Computed values

Sn3Hg3Dy2 [Pmmm] by r2SCAN meta-GGA => resistivity at 300 K 27.5 μΩ cm
NaCl-type ThN by r2SCAN meta-GGA => resistivity at 300 K 21.2 μΩ cm [lab value: resistivity = 20 μΩ cm (fcc)]